Crystal	Symmetry	Functional	Spectral reflectance R(λ) at 450 nm [%]	Spectral reflectance R(λ) at 550 nm [%]	Spectral reflectance R(λ) at 633 nm [%]	Spectral reflectance R(λ) at 650 nm [%]
Sr2Au2Zn	C2/m, monoclinic	DFT-r2SCAN	54	56	63	63